First-principles data

r²SCAN+rVV10 run on H/In0.5Ga0.5P(001)-(2×2), reaction Zn(C2H5)2(g) + H* → ZnC2H5* + C2H6(g) (exchange with a surface group; the molecule's C atom bonds to the surface group's H atom, and the rest of the molecule stays on the surface) at a surface P atom, every dimer carrying one H, 1.28 nm² lateral cell (remark: its k-points omit Γ, so the gap may be too wide; one random arrangement of the alloy) finished: slab HOMO energy vs. vacuum before reaction = -5.09 eV, E_LUMO − E_vac of the slab before reaction = -3.35 eV, top of the slab's occupied states referenced to vacuum after the step once any gaseous product has left = -4.84 eV
r²SCAN on r²SCAN+rVV10 geometries run on θ-TaN(0001), with a full layer of NH in the places of the next N, Si atom (in C3H9Si; bonded to 3 C, and to N of the surface) of the adsorbed product of the step N-H* + SiMe3(NMe2) → N-SiMe3* + HNMe2, coverage 1.12 × 10¹⁴ cm⁻² (remark: an idealized termination; the program warned about the relaxation's electronic state; the product may have lower forms) finished: ground-state q_Bader(Si) = 2.85 e
r²SCAN+rVV10 run on W(110) + 0.9 Br nm⁻² (terrace), etch step *WBr4 + *Br → WBr5(g) (the W is an adatom, and takes Br from the terrace), A = 1.13 nm² per surface cell (remark: not checked against measurements; its electronic state is in doubt; the open-shell product is less sure) finished: product desorption energy from the most stable adsorption geometry found = 6.70 eV
r²SCAN on HSE06 geometries run on A-La2O3, point defect Zr_La, charge 0, spin 1/2, about Cs symmetry, nucleus: La with 7 O at 2.37 to 2.78 Å, 3.53 Å from the atom with the most spin, mean of 2 alike (remark: hardly checked against measurements for such a metal; this charge is never the stable one; the isotropic part lacks core polarization) finished: ¹³⁹La isotropic hyperfine coupling constant = -11.9 MHz, anisotropic HF constant b of ¹³⁹La (defined by A∥ = a + 2b) = 1.14 MHz
r²SCAN run on amorphous In-Ga-Zn oxide (In:Ga:Zn = 2:1:2), O atom (bonded to 2 In and 1 Ga; 2.80 Å from the defect) at an O vacancy holding one H (charge +1; as H on metal; the missing O was bonded to 1 In, 1 Ga and 1 Zn; nearest metals Ga at 1.9 Å, Zn at 2.2 Å, Zn at 2.7 Å, In at 3.0 Å and Ga at 3.7 Å) (remark: not checked against measurements; a learned potential made the glass; without the cell's charged background, about 0.2 eV higher per unit of positive charge; with the core hole its sign may differ) finished: initial-state O 1s core-level binding energy shift relative to the O average in the defect-free film = 0.58 eV, initial-state O 1s core-level binding energy shift relative to the same atom in the defect-free structure = 0.06 eV
r²SCAN+rVV10 run on Cl-terminated Si0.5Ge0.5(100)-(2×1) surface with one Cl per dimer atom, etch step (*Ge)(*Si)SiCl2 + Cl2(g) → (*Ge)SiCl3 + *SiCl (Cl2 breaking the Si-Si back bond; once the site has reacted with 1 Cl2), A = 1.22 nm² per surface cell (remark: not checked against measurements; includes the strain of a crowded layer; one random arrangement of the alloy) finished: adsorption energy of the unreacted molecule (negative = exothermic) = -0.20 eV, ΔE from the separated reactants to the product = -2.83 eV
LAK on r²SCAN geometries run on amorphous oxide with a metal composition of In:Ga:Zn = 4:2:3, H atom (neighbours Ga at 1.68 Å (which has 2 O), Zn at 1.91 Å (4 O); nearest O at 2.64 and 2.94 Å) at an O vacancy holding one H (charge 0; as H on metal; the missing O was bonded to 1 In, 1 Ga and 1 Zn; nearest metals Ga at 2.1 Å, Zn at 2.2 Å, In at 2.5 Å, Zn at 3.0 Å and Zn at 3.5 Å) (remark: not checked against measurements; a learned potential made the glass; it may ionize in a larger cell; this form is never the stable one in HSE06) finished: ¹H Fermi contact hyperfine coupling = 88 MHz, principal ¹H hyperfine coupling constant of least magnitude = 84.0 MHz, principal hyperfine parameter Aii of ¹H (second largest in magnitude) = 86.0 MHz, principal ¹H hyperfine coupling constant of greatest magnitude = 94.0 MHz
PBE0-D3(BJ)//ωB97X-D3(BJ) (ωB97X-V for some structures) run on gas-phase ligand-exchange intermediate (reactants Co(CH2CHCH2)(CO)3 + AlI3, products CoI(CO)3 + Al(CH2CHCH2)I2), singlet state, after bond formation but before bond cleavage (remark: not checked against measurements) finished: relative enthalpy ΔH at 298 K (isolated reactants taken as zero) = -50.8 kJ/mol
r²SCAN+rVV10//rev-vdW-DF2 run on the reaction Ru(EtCp)(dmpd)* → Ru(cyclo[C(CH2CH3)CCHCHCH])(dmpd)* + H* on Ru(10-15) precovered with 11.8 H per nm², 1.69 nm² cell, dmpd: 2,4-dimethylpentadienyl (remark: the same calculation in rev-vdW-DF2 missed its lab check on clean surfaces' barriers; the barrier may be far too high, as the path may not begin at the reactant's lowest pose) finished: forward barrier Ea,fwd, referenced to the adsorbed reactant = 0.99 eV, ETS − E(gas-phase reactant) = -2.31 eV
r²SCAN run on amorphous gallium zinc oxide with an atomic Ga:Zn ratio of 1:5, Zn atom (bonded to 4 O; 2.57 Å from the defect) (the higher in coupling of 2 such) at interstitial H (charge +1; as a hydroxyl; nearest metals Zn at 2.3 Å, Zn at 2.3 Å, Zn at 2.5 Å, Zn at 2.6 Å and Zn at 2.6 Å) (remark: such values missed their lab check; a learned potential made the glass) finished: QCC C_Q for Zn-67 = 31.7 MHz, electric-field-gradient (EFG) asymmetry η = 0.24
DD-PBE0 on HSE06 geometries run on c-Si, Sn_Si-S_Si complex, charge +1, spin 1/2, about C3v symmetry, nucleus: Sn with 3 Si at 2.53 Å and 1 S at 2.65 Å, part of the defect, 4.03 Å from the atom with the most spin (remark: probably depends on the cell's size) finished: spin-up minus spin-down electron count in the atom's Voronoi cell = 0.063 electrons
r²SCAN run on trigonal C1 W2 (space group P-31m, No. 162), N bound to the C vacancy, energetically preferred site on the C sublattice (remark: not checked against measurements; the lowest interstitial has a host atom off its site, which may take a high barrier to reach; in the undisturbed crystal it would dissolve less, bind to vacancies more strongly and perhaps move faster; includes the vacancy's move to another kind of site) finished: common logarithm of the vacancy content per matrix atom that puts half of the N in N–vacancy complexes at 100 °C = -15.1, common logarithm of the vacancy content per matrix atom that puts half of the N in N–vacancy complexes at 400 °C = -8.2, common logarithm of the vacancy content per matrix atom that puts half of the N in N–vacancy complexes at 800 °C = -4.9
rev-vdW-DF2 run on Sc in place of one Ni atom 1.7 Å below the Ni/Si-terminated NiSi(111) surface, axes b < a < c, Sc relaxes off the site (remark: a host atom moved far off its site; metastable, as a structure with a displaced host atom lies lower) finished: vertical offset of Sc above the highest atoms of the clean substrate = -0.89 Å, off-site relaxation distance of scandium = 0.94 Å, shortest d(Sc–Ni) = 2.47 Å, shortest d(Sc–Si) = 2.63 Å, net Bader charge of Sc = 1.38 e, maximum host-atom displacement Δr_max = 1.35 Å
ωB97X-D3(BJ) run on the transition state of the gas-phase ligand exchange Ta((CH3)3CN)(N(CH3)2)3 + SiH(CH3)3 → TaH((CH3)3CN)(N(CH3)2)2 + Si(CH3)3(N(CH3)2), singlet path finished: imaginary-mode wavenumber (magnitude) = 51 cm^-1, d(Ta–Si) of the additional bond between the reactants = 2.99 Å, order of the additional tantalum-silicon bond between the two reacting species from Mayer analysis = 0.15, net Hirshfeld charge on the first reactant moiety = 0.07 e
RPBE//r²SCAN+rVV10 run on silver (111) surface, bare before adsorption, with 27.8 × 10¹⁴ O atoms/cm² adsorbed, reaction H2O(g) → O(surface) + H2(g), A = 0.86 nm² per surface cell (remark: r2SCAN+rVV10 missed its lab check; a rebuilt layer, which a real surface needn't reach; the slab may be too thin) finished: coverage-averaged reaction energy, 0 → this coverage = 2.42 eV
dielectric-dependent r²SCAN hybrid on r²SCAN geometries run on cubic C (space group Fd-3m, No. 227), substitutional W on the C site at the 30° Shockley partial dislocation, Burgers vector 1/6⟨112⟩, line along ⟨110⟩, glide plane (111), core structure: glide set, with its core atoms paired along the line, one defect per 10.1 Å of line (remark: the same calculation in r2SCAN missed its lab check in Si) finished: defect–dislocation interaction energy at EF = Eg/2 above the VBM, attraction counted as positive, charge -2 at the core and 0 in bulk = 4.67 eV
CCSD(T)//ωB97X-D3(BJ) run on gas-phase proton-transfer reaction HfF4 + HBr → HfBrF3 + HF (remark: the same calculation in ωB97M-V missed its lab check on activation energies; the saddle lies below the separated products; its basis overbinds saddles with such heavy atoms, so the barrier is probably too low) finished: activation enthalpy at 298 K relative to the separated reactants on the singlet surface = 11.7 kJ/mol
DD-r²SCAN run on InGaZnO4 (space group P2/m), Li on Zn's site next to Sn on In's site, with its cations ordered, on the In site with 6 O neighbours at a mean 2.19 Å, net spin 1 μB at charge +1 and 0 μB at charge 0, in a metastable form at charge +1 (remark: the pair isn't bound at some charges; from an extrapolated curve; such values missed their lab check) finished: structural relaxation energy of the q = +1 state from the atomic positions of the q = 0 state = 1.04 eV, mean number of phonons emitted (Huang–Rhys factor) on relaxing in charge state +1 from the charge 0 geometry = 30
HSE06 on r²SCAN+rVV10 geometries run on free-standing (001) slab of polar orthorhombic (Pca21) ZrO2 with 6 cation layers, bulk polarization along c, 1×2 supercell, OH⁻ on the positive termination and H⁺ on the negative one, each at a coverage of 2 per 53 Å² cell (remark: not checked against measurements; rough, as the bare film leaves this phase) finished: formation energy per pair of surface charges from the clean film and H2O (negative when energetically favoured) = -0.635 eV
PBE0-D3(BJ)//ωB97X-D3(BJ) run on gas-phase proton-transfer reaction SnH2Cl2 + H2 → SnH3Cl + HCl (remark: the same calculation in ωB97M-V missed its lab check on activation energies) finished: activation enthalpy at 298 K relative to the separated reactants on the singlet surface = 157.5 kJ/mol
r²SCAN molecular dynamics run on monoclinic HfO2(-111), initially bare, with O replaced by 2 Br at 3.1 per nm², recoil ejection of HfBr from the surface, outward-normal kick to the whole HfBr group incl. shared ligands, 4 Hf-O, 1 Hf-Br and 1 Br-Hf bonds to the surface, Hf 2.50 Å below the highest atom, 1.31 nm² cell, 0 K, one trajectory, 27.44 eV recoil, departing fragment = kicked atoms plus ligands that stayed on them, minus any that broke away finished: Δz(t = 101.82 fs) of the outgoing fragment = 3.54 Å, Δz(t = 123.02 fs) of the outgoing fragment = 4.00 Å, Δz(t = 148.61 fs) of the outgoing fragment = 4.52 Å, Δz(t = 177.53 fs) of the outgoing fragment = 5.01 Å, Δz(t = 210.26 fs) of the outgoing fragment = 5.54 Å, Δz(t = 239.96 fs) of the outgoing fragment = 6.01 Å
r²SCAN+rVV10 run on parallel-stacked MgCl2 (top)/GaS (bottom) bilayer in the AbbA CaB configuration, site order bottom to top, uppercase = anion, coherently strained layers (remark: not checked against measurements) finished: valence band edge vs. the vacuum level above the top surface (at 0.25 of the way along Γ→K) = -6.353 eV, fraction of the VBM probability density in layer 1 from the bottom = 98 %, fraction of the VBM probability density in layer 2 from the bottom = 2 %, CBM energy at the M point referenced to the top-surface vacuum level = -3.639 eV, share of the CBM partial charge density in layer 1 from the bottom = 100 %, share of the CBM partial charge density in layer 2 from the bottom = 0.00 %
r²SCAN+rVV10//rev-vdW-DF2 run on reaction Zr(CH3CH(CH2)CH3)F3* + H* → ZrF3* + CH3CH(CH3)CH3* on Al-terminated D023-ZrAl3(110) (remark: the same calculation in rev-vdW-DF2 missed its lab check) finished: activation energy relative to the separately adsorbed reactants = 1.48 eV
r²SCAN with half a core hole run on amorphous Ga-Zn oxide (Ga:Zn = 5:1), O atom (of a hydroxyl; neighbours Ga at 1.82 Å (which has 4 O), Ga at 1.97 Å (6 O); H at 0.979 Å; 0.98 Å from the defect) at interstitial H (charge +1; as a hydroxyl; nearest metals Ga at 2.3 Å, Ga at 2.4 Å, Ga at 2.5 Å, Ga at 2.5 Å and Ga at 3.1 Å) (remark: such values missed their lab check; a learned potential made the glass) finished: defect-induced shift of the same atom's O K-edge onset = 2.00 eV, O K-edge XAS centroid shift vs. the same atom in the defect-free structure = 1.33 eV
GGA-PBEsol run on Gd-doped m-HfO2 (P21/c), 6.25 cat% Gd, with 1.56% compensating O vacancies, coherent with the (001) plane of the polar phase at -3% biaxial strain, in its own most stable orientation, one SQS supercell (Hf30Gd2O63) (remark: not checked against measurements) finished: energy relative to the polar o-phase (Pca2_1) film = -27.8 meV per formula unit
ωB97M-V/SMD//B3LYP-D4 run on hydrolysis of the Si–N bond in the silicon nitride cluster model Si(OH)3-NHSiH3 by water in aqueous solution, pure water, 6 explicit water molecules added, via the associative pathway (remark: this method missed its lab check; the change with temperature is unreliable; ωB97M-V's Si-N barriers are far below those from measured etch rates) finished: Δ‡G at 80 °C (greatest increase from the reactants or any preceding local minimum) = 82.1 kJ/mol, log10 of the Eyring rate constant per bond (s⁻¹) in pure water at 80 °C = 0.7, Δ‡G at 160 °C (greatest increase from the reactants or any preceding local minimum) = 98.3 kJ/mol, log10 of the Eyring rate constant per bond (s⁻¹) in pure water at 160 °C = 1.1
TASK run on threefold-coordinated In atom (two As neighbors, one O neighbor, one dangling bond) near the Al2O3/In-terminated InAs(001) interface, interface 2: InAs(001)/Al2O3, lower InAs face, cation termination, 0.5 Å into InAs (remark: one site in one model; one charge is only metastable; a nearby site is lower; a lower state of another sort isn't counted; the same calculation in HSE06 failed its lab check on Si and SiC) finished: Fermi level position above the InAs VBM where the stable charge state changes between +1 and 0 = 1.01 eV
r²SCAN+rVV10 run on fluorinated beta-Ga2O3(010), 11.6 F/nm², ligand transfer F* + CH3OH → OCH3* + HF, which hands OCH3 to a top Ga atom (originally bonded to 3 F and 2 O), A = 1.37 nm² per surface cell (remark: the surface is metastable, as it has a lower form) finished: oxygen-gallium distance in the transition-state geometry, for the bond that forms = 1.93 Å, hydrogen-fluorine distance in the transition-state geometry, for the bond that forms = 0.94 Å, H-O separation at the saddle point (bond broken in the reaction) = 2.00 Å, r‡(F-Ga), shorter of two cleaved bonds = 2.11 Å, F–Ga distance at the saddle point, longer of two bonds broken by the reaction = 4.30 Å, lower bound on the imaginary-mode wavenumber of the transition state = 92 cm^-1
LAK on r²SCAN geometries run on amorphous In-Ga-Zn oxide (In:Ga:Zn = 3:2:1), O atom (of a hydroxyl; neighbours In at 2.16 Å (which has 6 O), In at 2.30 Å (5 O), In at 2.37 Å (6 O); H at 0.979 Å; 0.98 Å from the defect) at interstitial H (charge +1; as a hydroxyl; nearest metals In at 2.5 Å, In at 2.5 Å, In at 2.6 Å, In at 3.1 Å and Ga at 3.3 Å) (remark: such values missed their lab check; a learned potential made the glass) finished: ¹⁷O quadrupolar coupling constant C_Q = -5.49 MHz, electric-field-gradient (EFG) asymmetry η = 0.28
HSE run on diamond-cubic Ge (space group Fd-3m), As on Ge's site next to interstitial O, at the measured lattice, charge +1, C1 symmetry, local vibrational mode: the 2nd highest of 2 finished: harmonic frequency calculated in the 64-atom host supercell with one k-point = 439 cm^-1
RPBE//rev-vdW-DF2 run on CHC* → C2* + H* step on the (101) face of Al/Cu-terminated θ-CuAl2 (remark: the surface itself rearranges) finished: forward barrier Ea,fwd, referenced to the adsorbed reactant = 1.53 eV
r²SCAN on r²SCAN+rVV10 geometries run on bare GaN(10-10), O atom (bonded to C, and to Ga of the surface) of intact adsorbed Mo(CO)6, coverage 1.01 per nm² finished: ground-state q_Bader(O) = -1.23 e, QTAIM charge of O in the presence of the core hole, including the hole's charge = -0.75 e, Bader electrons gained by the adsorbate upon core-hole creation (overestimates the charge transfer) = 0.36